Computed values

Calculations on a vacuum-separated HfO2 (112) slab containing 8 cation planes and constructed from the tetragonal structure (space group P42/nmc) (indexed with a = 3.6 Å, b = 3.6 Å, c = 5.2 Å, coverage of 3 NH3 per 36 Å² on each surface) with PBEsol on r²SCAN+rVV10 geometries (remark: not checked against measurements) yield an energy of the crystal that it was cut from relative to the bulk monoclinic (P21/c) phase of 134.8 meV per cation. Calculations on Hf on a lattice site in iridium in Fm-3m, No. 225 with DFT (r2SCAN) yield a relaxation volume (216-site supercell) of 4.9 Å³, a distance from the defect atom to the nearest Ir atom of 2.74 Å and a Bader charge of the Hf defect atom of 1.85 e. Calculations on LaAuSn in P63mc, No. 186 (after r2SCAN structural relaxation) with LAK + Boltzmann transport with a constant mean free path (remark: not checked against measurements; its Fermi surface is small, so slight doping could change this greatly) yield a transverse orbital magnetoresistance Δρ/ρ (averaged over three axes, with field times mean free path at 100 T nm) of 2.0 %, a transverse orbital magnetoresistance Δρ/ρ (averaged over three axes, with field times mean free path at 1000 T nm) of 97 %, a longitudinal orbital magnetoresistance Δρ/ρ (averaged over three axes, with field times mean free path at 100 T nm) of 0.37 % and a longitudinal orbital magnetoresistance Δρ/ρ (averaged over three axes, with field times mean free path at 1000 T nm) of 8.1 %. Calculations on a C atom (in C8H10O2Ru; bonded to 2 H, C and Ru; one of 2 alike) of the adsorbed product of the step Ru(dmbd)(CO)3 → Ru(dmbd)(CO)2* + CO* (dmbd = 2,3-dimethylbutadiene) on bare Al(111) (coverage 0.91 per nm²) with r²SCAN on r²SCAN+rVV10 geometries (remark: the product may have lower forms) yield a Bader charge of C (ground state) of -0.14 e, a Bader charge of C (with the core hole, counting its charge) of -1.22 e, an adsorbate's gain of Bader electrons with the core hole (which overstates the charge transfer) of 0.71 and a range of the initial-state C 1s shifts over the like atoms (highest less lowest) of 0.20 eV.